Computed values

Task: estimate the SCAN result for BiInTe2 (R-3m).
Answer: mean atomic volume 33.1 Å^3/atom

Q: What does PET-OMat-S (machine-learned potential) give for Al3PAs2 (#44) (under an applied pressure of 8 GPa)?
A: The mean atomic volume is 20.6 Å^3/atom.

Task: estimate the PET-OMat-S (machine-learned potential) result for La3AuGa2 (#123).
Answer: mean atomic volume 26.9 Å^3/atom

Q: What does PET-OMat-S (machine-learned potential) give for Sc3Zr (#187)?
A: The mean atomic volume is 24.3 Å^3/atom.